Relaxed structures from a DFT study of the reaction Si-N + HBr → Si-Br + H-N of one molecule with one Si-N bond in silicon-rich hydrogenated amorphous silicon nitride (SiN:H) with 13% H (modelled as Si52N56H16)

They can include metastable forms, forms that only their symmetry keeps from distorting, and reference structures, such as a clean host or a free molecule. Many lattices were held, and may come from another functional. Learned potentials proposed many of the starting structures, and made any amorphous part.

A cell of the film with the gas or its products, at a minimum along the reaction's path (1 Br, 17 H, 56 N and 52 Si atoms), relaxed in r2SCAN+rVV10:
126
Lattice="11.4863 -0.1544 0.0192 -0.1547 11.3908 0.1011 0.0189 0.1016 11.1727" pbc="T T T"
H 4.076 7.988 0.129
N 4.765 5.553 0.233
Si 7.393 6.869 0.181
Si 5.035 3.803 0.443
Si 2.104 3.206 0.554
H 7.687 5.528 0.714
N 8.938 10.43 0.761
N 1.514 1.611 0.943
Si 0.849 10.019 0.9
N -0.055 6.657 1.03
H 4.192 10.312 1.009
Si 4.736 7.093 1.109
Si 9.415 8.864 1.249
N 6.367 7.564 1.42
N 7.899 1.456 1.464
Si 10.42 5.193 1.707
N 11.077 8.985 1.675
Si 7.981 11.192 1.983
N 4.76 3.416 2.104
N 2.026 3.918 2.084
Si 4.869 10.76 2.241
Si 0.359 7.737 2.319
N 6.537 10.27 2.267
N 1.767 10.625 2.288
H 7.536 3.794 2.392
Si 1.796 0.917 2.585
H 8.231 5.377 2.583
Si 4.835 1.719 2.727
N 8.645 8.404 2.711
Si 6.935 8.626 2.69
N 9.165 5.687 2.837
N 2.005 7.977 2.754
Si 7.776 2.42 2.865
Si 0.509 4.15 2.887
Si 3.497 4.434 2.854
Si 3.391 6.85 2.899
H 8.752 11.184 3.237
N 3.252 1.404 3.519
Si 2.31 9.559 3.517
N 6.325 1.864 3.637
N 4.054 9.84 3.57
Si 9.334 7.157 3.726
N 11.054 7.188 3.784
N 0.532 1.007 3.879
N 9.171 2.308 3.878
Si 10.94 2.274 4.043
N 1.131 4.932 4.33
N 6.414 8.388 4.311
N 4.033 7.225 4.455
H 8.951 2.819 4.74
Si 4.798 8.774 4.689
H 6.66 5.825 4.761
Si 2.621 4.06 4.918
Si 0.406 6.378 4.899
N 1.41 9.859 5.063
Si 3.156 1.833 5.238
Si 0.895 0.04 5.325
Si 6.357 2.109 5.309
N 8.698 7.332 5.339
Si 7 7.132 5.387
H 6.897 3.462 5.625
N 10.983 2.791 5.724
N 1.631 7.233 5.697
H 7.291 1.105 5.871
N 4.772 1.817 5.885
Si 3.28 6.669 5.884
N 10.69 5.829 6.082
N 3.173 4.989 6.228
N 2.155 0.837 6.28
N 10.983 -0.089 6.447
Si 1.146 8.688 6.391
N 4.653 9.131 6.385
Si 11.244 4.301 6.661
Si 9.828 7.226 6.662
H 5.099 9.994 6.7
Si 10.797 1.572 6.915
N 10.92 8.56 6.851
N 6.416 7.108 7.051
Si 4.755 7.646 7.299
Si 1.908 5.087 7.425
Si 4.982 1.435 7.561
H 7.613 11.346 7.703
H 10.383 4.155 7.835
H 8.404 4.281 7.76
Si 10.788 10.023 7.832
H 4.937 11.376 7.803
Si 2.04 1.274 8.003
N 9.511 1.883 8.032
N 1.936 8.688 8
N 0.542 2.116 8.071
N 6.466 2.164 8.143
N 7.605 4.711 8.221
N 9.016 7.201 8.216
Si 7.932 1.213 8.34
N 3.574 2.049 8.295
Si 7.464 6.44 8.298
Si 2.334 7.062 8.592
N 2.151 4.203 8.87
N 4.955 4.512 8.905
N 4.099 7.24 8.918
Si 6.454 3.688 8.976
Si 1.269 9.886 9.102
Si 3.606 3.467 9.228
N 9.602 9.913 9.182
Si 10.789 2.221 9.25
N 1.903 0.147 9.376
Si 9.652 8.129 9.598
Si 5.048 6.054 9.748
H 4.889 8.928 9.696
N 6.659 6.704 9.792
N 1.262 6.422 9.876
Br 5.868 9.991 9.884
N 8.115 0.949 10.033
N 10.995 3.735 10.023
Si 1.088 4.665 10.133
H 8.996 5.253 10.235
N 10.811 0.919 10.368
Si 9.297 11.212 10.405
Si 0.246 7.563 10.63
N 6.506 3.307 10.739
N 1.195 9.07 10.678
Si 0.933 0.631 10.845
N 3.652 3.174 10.914
Si 9.588 4.135 11.001
Si 7.914 2.326 11.114
N 8.815 7.941 11.114

A cell of the film after the reaction (1 Br, 17 H, 56 N and 52 Si atoms), relaxed in r2SCAN+rVV10:
126
Lattice="11.4863 -0.1544 0.0192 -0.1547 11.3908 0.1011 0.0189 0.1016 11.1727" pbc="T T T"
Si 7.404 6.858 0.188
H 4.087 8.007 0.234
N 4.782 5.535 0.289
Si 5.043 3.78 0.471
Si 2.099 3.22 0.571
H 7.713 5.525 0.735
N 8.96 10.432 0.76
Si 0.857 10.025 0.899
H 4.268 10.359 0.897
N 1.507 1.623 0.951
N -0.051 6.662 1.041
Si 4.761 7.073 1.175
Si 9.431 8.865 1.251
N 6.39 7.558 1.427
N 7.907 1.458 1.461
Si 10.435 5.191 1.721
N 11.095 8.982 1.677
Si 7.998 11.195 1.976
N 4.774 3.398 2.127
N 2.048 3.928 2.102
N 6.559 10.265 2.239
Si 4.892 10.76 2.18
Si 0.377 7.736 2.332
N 1.778 10.632 2.28
H 7.534 3.79 2.41
Si 1.802 0.922 2.589
H 8.251 5.369 2.611
Si 4.844 1.7 2.739
N 8.672 8.403 2.715
Si 6.964 8.629 2.685
N 2.025 7.967 2.772
Si 7.785 2.412 2.868
Si 0.536 4.168 2.915
Si 3.522 4.427 2.876
N 9.186 5.685 2.857
Si 3.412 6.84 2.968
H 8.76 11.187 3.236
N 3.257 1.405 3.531
Si 2.328 9.562 3.504
N 4.075 9.822 3.487
N 6.34 1.837 3.64
Si 9.354 7.158 3.742
N 11.077 7.197 3.803
N 0.539 1.015 3.879
N 9.186 2.311 3.873
Si 10.953 2.285 4.046
N 6.438 8.39 4.295
N 1.168 4.957 4.351
N 4.062 7.237 4.516
Si 4.821 8.794 4.639
H 8.966 2.837 4.726
H 6.666 5.829 4.778
Si 0.45 6.406 4.925
Si 2.665 4.109 4.952
N 1.43 9.876 5.057
Si 3.159 1.864 5.243
Si 0.908 0.054 5.325
Si 6.367 2.12 5.308
N 8.705 7.327 5.35
Si 6.998 7.142 5.395
H 6.923 3.472 5.596
N 10.987 2.8 5.726
N 1.673 7.257 5.729
H 7.289 1.116 5.886
N 4.776 1.866 5.883
Si 3.357 6.753 6.009
N 10.726 5.848 6.101
N 2.162 0.857 6.282
N 3.225 5.04 6.262
N 4.647 9.27 6.275
N 10.995 -0.08 6.447
Si 1.164 8.712 6.392
H 4.961 10.206 6.529
Si 11.259 4.306 6.66
Si 9.838 7.234 6.672
Si 10.798 1.581 6.916
N 10.935 8.57 6.857
N 6.414 7.159 7.054
Si 1.926 5.063 7.42
Si 4.869 7.975 7.432
H 7.773 -0.033 7.583
Si 4.978 1.468 7.554
H 5.068 0.025 7.689
H 8.354 4.288 7.684
H 10.408 4.162 7.841
Si 10.795 10.034 7.833
Si 2.039 1.284 8.006
N 9.509 1.886 8.033
N 1.952 8.698 8.016
N 0.542 2.125 8.074
N 6.469 2.179 8.142
N 7.593 4.727 8.198
N 9.018 7.209 8.225
Si 7.927 1.211 8.338
N 3.567 2.071 8.296
Si 7.455 6.458 8.287
Si 2.242 7.037 8.572
N 2.149 4.22 8.893
N 4.945 4.511 8.911
Si 6.459 3.696 8.973
N 4.003 7.197 9.069
Br 5.753 9.556 9.138
Si 1.273 9.899 9.113
Si 3.595 3.467 9.248
N 9.604 9.923 9.176
Si 10.783 2.22 9.25
N 1.906 0.16 9.383
Si 9.642 8.147 9.599
H 4.062 7.984 9.743
Si 5.069 5.984 9.804
N 1.177 6.42 9.85
N 6.66 6.642 9.808
N 8.109 0.948 10.032
N 10.986 3.726 10.031
Si 1.063 4.669 10.141
H 9.002 5.255 10.242
N 10.808 0.92 10.367
Si 9.291 11.214 10.399
Si 0.219 7.581 10.642
N 6.504 3.307 10.74
N 1.208 9.068 10.683
Si 0.928 0.641 10.85
N 3.65 3.177 10.932
Si 9.586 4.134 11.012
Si 7.916 2.323 11.111
N 8.807 7.951 11.113

A cell of the film with the gas or its products, at a minimum along the reaction's path (1 Br, 17 H, 56 N and 52 Si atoms), relaxed in r2SCAN+rVV10:
126
Lattice="10.9977 -0.0205 -0.093 -0.0211 11.4647 -0.0557 -0.0921 -0.0551 11.6884" pbc="T T T"
N 9.82 7.201 -0.09
N 7.205 10.784 -0.018
Si 2.024 4.729 0.132
Si 5.161 3.751 0.33
N 2.973 8.431 0.271
N 1.252 1.09 0.362
Si 8.835 11.153 0.384
Si 5.833 11.399 0.836
N 8.841 1.377 0.937
Si 7.418 5.66 0.907
Si 7.768 2.773 1.004
Si 8.786 8.203 0.969
Si 4.551 8.575 0.965
H 4.42 2.725 1.105
N 8.646 4.301 1.078
Si 1.532 8.296 1.237
N 0.931 9.934 1.231
N 5.75 5.134 1.306
N 9.266 9.813 1.589
N 4.877 10.163 1.631
N 3.016 4.796 1.659
Si 1.078 1.54 2.017
N 7.98 6.977 1.99
N 0.749 3.297 2.115
Si 10.133 4.126 2.156
Si 4.433 5.768 2.216
N 4.314 7.513 2.344
Si 10.743 10.245 2.365
N 6.871 2.625 2.543
N 10.838 0.501 2.574
Si 9.393 1.341 2.588
Si 6.602 0.947 2.888
N 10.257 5.69 2.868
N 1.597 7.741 2.857
Si 2.177 3.931 2.952
Si 4.253 10.917 3.088
N 9.479 2.943 3.209
N 8.204 0.482 3.422
Si 8.659 6.259 3.425
Si 2.708 1.131 3.614
Si 3.16 8.092 3.586
Si 0.673 6.468 3.692
H -0.047 9.595 3.748
Si 7.896 3.3 3.802
N 7.533 4.97 3.921
N 4.578 5.429 3.893
N 1.763 5.188 3.991
N 3.534 9.674 4.04
N 5.499 0.333 4.102
N 3.048 2.804 4.057
H 6.656 8.303 4.519
Si 6.011 5.129 4.8
Si 3.152 5.671 4.845
N 8.94 7.203 4.872
N 2.289 0.328 5.146
Si 8.433 0.783 5.086
N 2.953 7.313 5.125
N 7.891 2.428 5.302
H 9.845 0.634 5.457
N 5.512 3.622 5.52
Si 3.801 3.217 5.631
Si 10.514 6.634 5.564
Si 7.396 7.607 5.601
Si 3.08 10.333 5.584
N 7.423 11.037 5.726
Si 5.827 0.089 5.817
H 9.496 9.625 5.779
H 10.197 5.216 5.878
H -0.047 10.663 6.035
H 0.662 2.138 6.13
N 6.441 6.248 6.07
N 3.229 4.744 6.219
Si 1.801 1.289 6.52
Si 6.714 2.868 6.467
N 4.543 10.619 6.47
Si 2.2 7.679 6.63
N 2.072 9.38 6.636
Si 8.416 10.06 6.654
N 6.053 1.403 6.948
N 3.234 2.181 6.924
N 0.542 7.197 6.984
N 7.604 8.584 6.997
Si 0.645 10.239 7.238
N 7.057 4.007 7.73
Si 3.905 5.334 7.676
Si 6.23 5.561 7.679
N 3.231 6.94 7.815
N 1.413 0.226 7.851
N 8.864 11.061 8.008
Br 10.509 4.049 8.139
H 8.221 0.351 8.227
H 7.984 3.994 8.162
Si 4.574 10.513 8.246
N 10.678 9.331 8.329
Si 6.9 8.348 8.516
Si 5.602 1.144 8.595
Si 3.647 2.469 8.618
Si -0.016 7.649 8.59
H 9.718 6.907 8.735
N 5.228 8.922 8.686
N 3.489 4.15 8.886
N 6.805 6.674 8.951
Si 3.982 7.765 9.129
Si 2.475 11.413 9.13
H 10.819 3.124 9.269
Si 9.403 10.08 9.305
H 6.789 1.286 9.478
N 7.955 9.087 9.67
N 2.656 1.613 9.765
N 0.989 7.512 10.013
N 4.486 6.371 10.146
H 0.175 2.421 10.25
Si 2.301 8.67 10.349
N 1.763 10.344 10.286
Si 3.733 4.849 10.444
H 6.769 2.903 10.496
Si 6.132 6.607 10.642
H 9.202 7.025 10.727
N 9.955 10.802 10.806
Si 1.539 2.311 10.921
Si 7.208 9.073 11.251
N 6.51 2.895 11.476
Si 0.411 6.764 11.522
N 5.747 8.184 11.48
Si 0.661 10.887 11.497
H 4.894 0.584 11.599

A cell of the film after the reaction (1 Br, 17 H, 56 N and 52 Si atoms), relaxed in r2SCAN+rVV10:
126
Lattice="10.9977 -0.0205 -0.093 -0.0211 11.4647 -0.0557 -0.0921 -0.0551 11.6884" pbc="T T T"
N 9.783 7.056 -0.108
H 9.4 6.107 0.037
N 7.204 10.772 -0.036
Si 2.01 4.655 0.111
N 2.961 8.411 0.246
N 1.233 1.089 0.324
Si 5.137 3.721 0.313
Si 8.834 11.155 0.352
Si 5.821 11.381 0.816
N 8.838 1.372 0.909
Si 7.339 5.627 0.935
Si 4.53 8.556 0.948
Si 7.763 2.764 0.979
Si 8.708 8.231 1.028
H 4.421 2.677 1.083
N 8.622 4.308 1.086
Si 1.493 8.23 1.182
N 0.918 9.895 1.194
N 5.711 5.099 1.313
N 3.014 4.752 1.644
N 9.264 9.796 1.582
N 4.871 10.142 1.613
Si 1.084 1.529 1.976
N 7.971 6.95 1.99
N 0.743 3.277 2.111
Si 10.137 4.1 2.152
Si 4.398 5.743 2.212
N 4.289 7.491 2.326
Si 10.761 10.227 2.342
N 10.842 0.482 2.535
N 6.865 2.606 2.518
Si 9.395 1.322 2.559
N 10.254 5.672 2.846
N 1.569 7.713 2.827
Si 6.597 0.927 2.863
Si 2.177 3.905 2.941
Si 4.246 10.901 3.07
N 9.471 2.92 3.188
N 8.203 0.458 3.383
Si 8.664 6.224 3.431
Si 2.707 1.12 3.598
Si 3.127 8.081 3.562
Si 0.669 6.441 3.691
H -0.04 9.587 3.732
Si 7.887 3.275 3.779
N 7.528 4.947 3.905
N 4.575 5.417 3.889
N 3.06 2.789 4.046
N 1.765 5.163 3.977
N 3.518 9.659 4.021
N 5.501 0.313 4.08
H 6.685 8.281 4.503
Si 6.01 5.116 4.792
Si 3.146 5.657 4.837
N 8.953 7.158 4.875
Si 8.437 0.752 5.049
N 2.294 0.329 5.136
N 2.925 7.299 5.104
N 7.897 2.398 5.271
H 9.852 0.609 5.41
N 5.529 3.609 5.516
Si 3.819 3.204 5.619
Si 10.52 6.571 5.588
Si 7.41 7.584 5.596
Si 3.082 10.326 5.569
N 7.433 10.999 5.683
Si 5.84 0.068 5.796
H 9.524 9.615 5.785
H 10.199 5.168 5.98
H -0.029 10.709 6.035
N 6.444 6.235 6.061
H 0.693 2.167 6.173
N 3.24 4.729 6.207
Si 1.835 1.296 6.521
Si 6.741 2.849 6.452
N 4.553 10.602 6.451
Si 2.196 7.673 6.621
N 2.074 9.375 6.62
Si 8.424 10.046 6.639
N 6.092 1.377 6.93
N 3.278 2.167 6.912
N 0.54 7.196 6.977
N 7.615 8.567 6.987
Si 0.67 10.267 7.228
N 7.107 3.997 7.703
Si 3.919 5.319 7.663
Si 6.249 5.537 7.669
N 1.464 0.231 7.846
N 3.24 6.928 7.797
N 8.832 11.059 7.994
H 8.177 0.338 8.211
H 8.015 3.994 8.178
Si 4.596 10.496 8.229
N 10.701 9.379 8.307
Si 6.912 8.324 8.506
Si 5.641 1.123 8.578
Si 3.698 2.448 8.612
Si -0.044 7.681 8.555
H 9.608 7.121 8.659
N 5.243 8.904 8.678
N 3.518 4.128 8.867
N 6.807 6.654 8.948
Si 3.98 7.754 9.115
Si 2.521 11.414 9.127
Si 9.411 10.091 9.277
H 6.828 1.262 9.463
Br 10.358 4.731 9.538
N 7.978 9.058 9.666
N 2.752 1.588 9.781
H 0.247 2.272 9.964
N 0.953 7.57 9.995
N 4.476 6.355 10.139
Si 2.296 8.684 10.327
N 1.78 10.354 10.271
Si 3.72 4.828 10.426
H 6.782 2.947 10.477
Si 6.12 6.588 10.628
H 9.348 7.218 10.629
Si 1.465 2.27 10.797
N 9.953 10.779 10.792
Si 7.194 9.067 11.225
Si 0.514 6.605 11.401
N 6.505 2.897 11.453
N 5.744 8.168 11.468
Si 0.667 10.882 11.477
H 4.891 0.561 11.571

A cell of the film with the gas or its products, at a minimum along the reaction's path (1 Br, 17 H, 56 N and 52 Si atoms), relaxed in r2SCAN+rVV10:
126
Lattice="10.9977 -0.0205 -0.093 -0.0211 11.4647 -0.0557 -0.0921 -0.0551 11.6884" pbc="T T T"
N 7.212 10.773 -0.024
Si 2.036 4.708 0.133
N 2.959 8.378 0.24
N 1.178 1.137 0.276
Si 5.171 3.74 0.342
Si 8.856 11.141 0.351
Si 5.824 11.418 0.803
N 8.854 1.355 0.932
Si 7.458 5.626 0.903
Si 8.828 8.17 0.932
Si 4.516 8.579 0.935
Si 7.79 2.753 0.999
H 4.442 2.709 1.122
N 8.681 4.27 1.064
Si 1.527 8.294 1.223
N 1.002 9.964 1.206
N 5.777 5.125 1.309
N 9.364 9.797 1.508
N 4.736 10.226 1.532
N 3.051 4.788 1.657
Si 1.089 1.562 1.948
N 8.075 6.908 1.966
N 0.771 3.312 2.093
Si 10.158 4.11 2.148
Si 4.466 5.769 2.222
N 4.303 7.516 2.33
Si 10.801 10.262 2.322
N 10.872 0.512 2.548
N 6.898 2.614 2.541
Si 9.418 1.334 2.582
Si 6.603 0.937 2.883
Si 2.202 3.929 2.942
N 10.294 5.657 2.885
N 1.588 7.743 2.852
Br 6.841 9.389 2.965
Si 4.197 10.959 3.054
N 9.511 2.932 3.208
N 8.228 0.509 3.434
Si 8.695 6.21 3.432
Si 2.679 1.147 3.599
Si 3.156 8.099 3.572
Si 0.7 6.448 3.695
H 8.093 9.27 3.657
H -0.029 9.617 3.716
Si 7.927 3.269 3.807
N 7.559 4.939 3.924
N 4.638 5.435 3.906
N 1.814 5.19 3.982
N 3.508 9.692 4.007
N 5.447 0.406 4.096
N 3.054 2.802 4.053
H 6.555 7.938 4.677
Si 6.048 5.073 4.827
Si 3.201 5.668 4.843
N 8.98 7.129 4.907
N 2.254 0.335 5.133
Si 8.44 0.764 5.101
N 2.99 7.312 5.113
N 7.923 2.415 5.328
H 9.843 0.587 5.489
N 5.531 3.569 5.531
Si 3.815 3.192 5.628
Si 10.565 6.554 5.591
Si 3.06 10.336 5.561
Si 7.448 7.43 5.705
H 9.464 9.582 5.732
N 7.404 10.998 5.696
Si 5.809 0.077 5.791
H 10.926 10.595 5.939
H 10.243 5.15 5.985
H 0.658 2.165 6.196
N 3.268 4.731 6.214
N 6.539 6.068 6.175
N 4.528 10.601 6.446
Si 1.796 1.282 6.527
Si 6.728 2.819 6.489
Si 2.238 7.664 6.622
N 2.069 9.361 6.613
Si 8.392 10.007 6.626
N 3.241 2.161 6.92
N 6.069 1.353 6.952
N 0.596 7.15 6.988
N 7.631 8.514 7.016
Si 0.64 10.206 7.226
Si 3.924 5.302 7.689
N 1.409 0.195 7.837
N 7.051 3.889 7.828
Si 6.253 5.462 7.77
N 3.273 6.919 7.803
N 8.848 11.004 7.976
H 8.205 0.293 8.201
Si 4.576 10.48 8.225
H 7.936 3.817 8.326
N 10.674 9.28 8.31
Si 6.911 8.302 8.535
Si 5.607 1.104 8.594
Si 3.661 2.442 8.618
Si 0.014 7.605 8.576
H 9.782 6.787 8.703
N 5.245 8.893 8.675
N 3.474 4.124 8.893
N 6.828 6.628 8.992
Si 4.001 7.74 9.128
Si 2.483 11.396 9.113
Si 9.402 10.04 9.283
H 6.791 1.231 9.486
N 7.958 9.057 9.678
N 2.672 1.586 9.751
H 0.243 2.625 9.988
N 1.011 7.482 9.994
N 4.5 6.349 10.152
Si 2.306 8.65 10.325
N 1.772 10.324 10.262
H 6.738 2.816 10.492
Si 3.737 4.83 10.451
Si 6.139 6.586 10.677
H 9.208 6.981 10.682
Si 1.47 2.35 10.804
N 9.962 10.793 10.759
Si 7.21 9.058 11.264
H 4.946 0.642 11.547
N 6.527 2.899 11.48
Si 0.429 6.745 11.509
N 9.744 7.123 11.543
N 5.745 8.176 11.49
Si 0.667 10.898 11.456

A cell of the film with the gas or its products, at a minimum along the reaction's path (1 Br, 17 H, 56 N and 52 Si atoms), relaxed in r2SCAN+rVV10:
126
Lattice="10.9977 -0.0205 -0.093 -0.0211 11.4647 -0.0557 -0.0921 -0.0551 11.6884" pbc="T T T"
N 7.223 10.747 -0.016
Si 2.038 4.689 0.08
N 2.983 8.44 0.217
N 1.185 1.119 0.255
Si 5.188 3.733 0.292
Si 8.858 11.119 0.362
Si 5.852 11.392 0.818
N 8.856 1.337 0.919
Si 7.484 5.617 0.864
Si 8.85 8.16 0.927
Si 4.549 8.571 0.925
Si 7.804 2.745 0.979
N 8.701 4.256 1.034
H 4.469 2.695 1.071
Si 1.549 8.29 1.193
N 0.966 9.939 1.184
N 5.795 5.122 1.257
N 3.074 4.752 1.584
N 9.309 9.777 1.564
N 4.869 10.165 1.593
Si 1.102 1.525 1.93
N 8.093 6.904 1.926
N 0.799 3.269 2.064
Si 10.192 4.084 2.114
Si 4.466 5.754 2.155
N 4.282 7.492 2.28
Si 10.787 10.234 2.326
N 10.874 0.487 2.53
N 6.919 2.626 2.53
Si 9.42 1.31 2.566
N 10.334 5.628 2.832
N 1.595 7.737 2.817
Si 6.624 0.952 2.876
Si 2.248 3.881 2.879
Si 4.264 10.912 3.064
N 9.531 2.912 3.176
N 8.227 0.467 3.417
Si 8.747 6.238 3.4
Si 3.155 8.086 3.54
Si 2.719 1.106 3.559
Si 0.752 6.402 3.65
H 0.001 9.6 3.718
Si 7.961 3.297 3.781
N 4.647 5.425 3.829
Br 6.747 8.741 3.844
N 7.622 4.972 3.93
N 1.865 5.143 3.905
N 3.105 2.767 4.002
N 3.532 9.667 4.013
N 5.498 0.369 4.083
Si 6.069 5.127 4.747
H 9.14 8.194 4.704
Si 3.221 5.644 4.784
N 9.202 7.183 4.783
N 2.264 0.322 5.097
Si 8.471 0.79 5.078
N 2.971 7.279 5.064
N 7.96 2.438 5.29
H 9.882 0.602 5.438
N 5.568 3.617 5.465
Si 10.673 6.519 5.541
Si 3.85 3.191 5.582
Si 3.081 10.343 5.553
Si 5.819 0.157 5.805
Si 6.327 7.938 5.845
H 9.413 9.564 5.797
N 7.423 11.121 5.755
H 10.238 5.138 5.896
H 10.928 10.5 5.888
N 6.375 6.25 6.034
H 0.668 2.168 6.137
H 4.965 8.376 6.072
N 3.289 4.726 6.166
Si 6.767 2.889 6.43
Si 1.801 1.283 6.478
N 4.525 10.699 6.458
Si 2.271 7.652 6.59
N 2.108 9.351 6.605
Si 8.329 10.044 6.645
N 6.054 1.463 6.94
N 3.244 2.168 6.877
N 0.638 7.131 6.969
N 7.374 8.671 6.992
Si 0.651 10.179 7.194
Si 3.949 5.304 7.638
N 7.159 4.05 7.661
Si 6.26 5.556 7.66
N 1.395 0.191 7.784
N 3.321 6.929 7.763
N 8.872 11.003 7.993
H 8.089 4.054 8.075
H 8.252 0.307 8.239
Si 4.564 10.545 8.237
N 10.683 9.258 8.29
Si 0.035 7.585 8.55
Si 5.607 1.169 8.58
Si 3.639 2.461 8.579
Si 6.867 8.381 8.569
H 9.807 6.759 8.674
N 5.204 8.965 8.748
N 3.477 4.143 8.843
N 6.793 6.689 8.929
Si 2.477 -0.048 9.135
Si 3.989 7.754 9.119
Si 9.425 10.025 9.282
H 6.8 1.299 9.456
N 2.632 1.609 9.703
N 7.981 9.053 9.68
H 0.193 2.607 9.998
N 1.029 7.473 9.971
N 4.495 6.359 10.137
N 1.754 10.335 10.229
Si 2.303 8.666 10.301
Si 3.743 4.83 10.406
H 6.803 2.854 10.473
Si 6.144 6.579 10.636
H 9.248 7.027 10.658
Si 1.442 2.347 10.785
N 9.962 10.764 10.771
Si 7.234 9.037 11.266
Si 0.662 10.887 11.443
N 6.547 2.88 11.453
Si 0.456 6.734 11.485
N 9.777 7.138 11.526
N 5.776 8.15 11.486
H 4.938 0.588 11.568

A cell of the film after the reaction (1 Br, 17 H, 56 N and 52 Si atoms), relaxed in r2SCAN+rVV10:
126
Lattice="10.9977 -0.0205 -0.093 -0.0211 11.4647 -0.0557 -0.0921 -0.0551 11.6884" pbc="T T T"
N 7.227 10.738 -0.023
Si 2.038 4.68 0.079
N 2.985 8.436 0.222
N 1.184 1.112 0.254
Si 5.193 3.727 0.293
Si 8.861 11.113 0.357
Si 5.857 11.381 0.816
N 8.86 1.332 0.915
Si 7.49 5.616 0.876
Si 8.854 8.154 0.937
Si 4.552 8.563 0.927
Si 7.808 2.739 0.977
N 8.703 4.253 1.037
H 4.476 2.687 1.072
Si 1.549 8.285 1.197
N 0.964 9.933 1.185
N 5.799 5.118 1.259
N 3.078 4.741 1.581
N 9.31 9.777 1.56
N 4.875 10.156 1.595
Si 1.103 1.518 1.928
N 8.106 6.898 1.944
N 0.8 3.264 2.062
Si 10.194 4.082 2.112
Si 4.466 5.747 2.153
N 4.283 7.484 2.281
Si 10.785 10.228 2.332
N 10.877 0.483 2.532
N 6.919 2.616 2.525
Si 9.424 1.307 2.563
N 10.345 5.631 2.821
N 1.597 7.73 2.822
Si 6.629 0.941 2.872
Si 2.253 3.87 2.875
Si 4.269 10.904 3.063
N 9.53 2.911 3.175
N 8.232 0.461 3.413
Si 8.767 6.219 3.42
Si 3.157 8.079 3.541
Si 2.721 1.099 3.557
Si 0.76 6.391 3.647
H -0.001 9.592 3.719
Si 7.957 3.288 3.778
N 4.644 5.416 3.828
N 7.607 4.963 3.925
N 1.871 5.132 3.899
Br 6.752 8.688 3.875
N 3.108 2.758 4.002
N 3.539 9.659 4.015
N 5.504 0.358 4.08
Si 6.062 5.121 4.744
Si 3.22 5.635 4.783
N 9.271 7.081 4.839
N 2.265 0.315 5.095
Si 8.475 0.778 5.075
N 2.972 7.269 5.062
N 7.958 2.427 5.284
H 9.885 0.594 5.436
N 5.566 3.613 5.469
H 8.521 7.311 5.483
Si 3.849 3.183 5.583
Si 10.731 6.426 5.573
Si 3.084 10.34 5.552
Si 5.826 0.15 5.804
H 9.399 9.482 5.784
N 7.427 11.108 5.75
Si 6.231 7.952 5.868
H 10.919 10.473 5.883
H 10.413 5.033 6.016
N 6.361 6.259 6.033
H 0.667 2.16 6.134
H 4.875 8.378 6.11
N 3.288 4.72 6.167
Si 6.77 2.882 6.426
Si 1.798 1.274 6.477
N 4.531 10.695 6.458
Si 2.288 7.649 6.595
N 2.117 9.346 6.605
Si 8.335 10.012 6.621
N 6.059 1.456 6.939
N 3.242 2.16 6.877
N 0.673 7.114 6.982
N 7.339 8.656 6.981
Si 0.649 10.163 7.187
N 7.169 4.051 7.648
Si 3.951 5.294 7.64
Si 6.258 5.548 7.662
N 1.39 0.179 7.78
N 3.344 6.926 7.763
N 8.87 10.97 7.978
H 8.1 4.055 8.061
H 8.244 0.27 8.222
Si 4.564 10.542 8.239
N 10.693 9.24 8.291
Si 5.608 1.165 8.579
Si 3.637 2.453 8.578
Si 0.054 7.569 8.55
Si 6.865 8.373 8.573
H 9.825 6.738 8.664
N 3.476 4.136 8.845
N 5.206 8.963 8.756
N 6.791 6.68 8.93
Si 3.996 7.747 9.129
Si 2.451 11.408 9.076
Si 9.43 10.009 9.275
H 6.801 1.296 9.455
N 2.628 1.601 9.699
N 7.987 9.035 9.679
H 0.19 2.6 9.997
N 1.036 7.461 9.978
N 4.499 6.35 10.144
N 1.756 10.326 10.229
Si 2.306 8.658 10.306
Si 3.745 4.821 10.408
H 6.808 2.855 10.471
Si 6.148 6.57 10.643
H 9.252 7.027 10.661
Si 1.44 2.338 10.782
N 9.964 10.756 10.764
Si 7.24 9.025 11.268
Si 0.662 10.878 11.442
N 6.551 2.875 11.451
Si 0.458 6.725 11.491
N 9.78 7.132 11.531
N 5.778 8.142 11.489
H 4.94 0.577 11.568
